## zirconium mononitride in No. 225, self-supporting film (orientation (110), thickness 1.78 nm), 11 atomic layers
RPBE on rescaled r2SCAN geometries results
remark: not checked against measurements
excess energy with respect to bulk at 0 K: 0.201 eV/atom
effective surface energy γ_eff at 0 K (excess energy per nominal area): 2.36 J/m2

## rhodium monosilicide in No. 62, free-standing [100] nanowire (d = 0.61 nm), 12 atoms per repeat, as Rh6Si6
PBEsol on rescaled r2SCAN geometries results
remark: not checked against measurements
excess energy with respect to bulk at 0 K: 1.276 eV/atom
effective surface energy γ_eff at 0 K (excess energy per nominal area): 2.31 J/m2